Simulation summary

formula	symmetry	system	functional	total boron spin population [electrons]	total carbon spin population [electrons]	total nitrogen spin population [electrons]
BN	F4̄3m, No. 216	defect pair of a C dopant on a B site and a C dopant on a N site, charge state +1, total spin 1/2, point group approx. Cs	r2SCAN on HSE06 geometries	0.10	0.24	0.66